| Compound | Symmetry | Method | Volume per atom [Å³ per atom] |
|---|---|---|---|
| TaZr$_{3}$Si$_{2}$ | Fmm2 | PBEsol | 17.9 |
| Rh$_{5}$SrP$_{2}$ | Immm | PBEsol | 15.5 |
| CuMg$_{3}$Sr | P2$_{1}$/m | r2SCAN+rVV10 | 24.4 |
| Cu$_{2}$GeO$_{3}$ | Cc | MACE-MPA-0 (machine-learned potential) | 13.0 |
| GaMg$_{2}$PN$_{4}$ | Pmn2$_{1}$ | PBEsol | 11.0 |
| InGaSe2 | Imm2 | r2SCAN+D3(BJ) | 27.0 |
| KNaAsH | P3m1 | HSE06 | 24.9 |
| Al$_{2}$In$_{3}$P$_{3}$Sb$_{2}$ | Imm2 | HSE06 | 26.8 |
| Mo2C | I4/mcm | PBEsol | 11.5 |
| AlB$_{2}$ | P6/mmm | PBEsol | 8.5 |
| Ni$_{2}$V$_{5}$Nb | P-4m2 | r²SCAN | 13.1 |
| Zn$_{2}$ZrMg | Fm-3m | PBEsol | 17.1 |